DFT results

AlAs2Ga (R3m), -0.8% biaxial strain in the (0001) plane
functional: GFN1-xTB (tight binding)
ΔE vs. the undeformed cell: 1.207 meV atom⁻¹
mean biaxial stress (tension positive): -1.050 GPa

Nb2W2As3P5 (Cm), -1% uniaxial strain along [010]
functional: r²SCAN
ΔE vs. the undeformed cell: 1.017 meV atom⁻¹
longitudinal stress in uniaxial tension (+) or compression (−): -2.232 GPa

La4Y2O9 (R3), +0.5% biaxial strain in the (0001) plane
functional: MACE-MPA-0 (machine-learned potential)
ΔE vs. the undeformed cell: 0.544 meV atom⁻¹
mean biaxial stress (tension positive): 1.102 GPa

beta-nickel monoaluminide, +0.8% biaxial strain in the (111) plane
functional: EAM (force field)
ΔE vs. the undeformed cell: 1.594 meV atom⁻¹
mean biaxial stress (tension positive): 2.766 GPa